Calculated properties

Crystal & Space group & System & Functional & Shortest Br-W distance [Å] & Distance of Br from the nearest ideal W site (a vacated one) [Å] \\
\hline
cubic tungsten (W) & Pm-3n & Br bound to a monovacancy, lowest-energy W site, Br coordinated by 10 W & r²SCAN & 2.53 & 0.53 \\